Formula & Space group & Case & Method & Remark & Defect–dislocation binding energy for q = -1, positive for attraction [eV] & Defect–dislocation binding energy for q = +1, positive for attraction [eV] & Defect–dislocation binding energy for q = 0, positive for attraction [eV] \\
\hline
SiC (silicon carbide) & P6$_{3}$mc & B on C's site at the C core of the basal 90° Shockley partial, 4H polytype, Burgers vector 1/3⟨1-100⟩, line along ⟨11-20⟩, glide plane (0001), core structure: glide set, with the double-period reconstruction, one defect per 12.3 Å of line & r²SCAN & this method missed its lab check in Si & 1.29 & 2.60 & 1.96 \\